{"formula": "the product complex of the gas-phase ligand exchange InF3 + BBr3 → InBrF2 + BBr2F", "case": "singlet", "xc": "ωB97X-D3(BJ)", "separation of the boron and fluorine atoms between which the reaction forms a bond [Å]": 1.49, "Mayer bond order of the B–F bond formed in the reaction": 0.81}
{"formula": "the product complex of the gas-phase ligand exchange WH3F3 + BH3 → WH4F2 + BH2F", "case": "singlet", "xc": "ωB97X-D3(BJ)", "separation of the boron and fluorine atoms between which the reaction forms a bond [Å]": 1.35, "Mayer bond order of the B–F bond formed in the reaction": 1.12}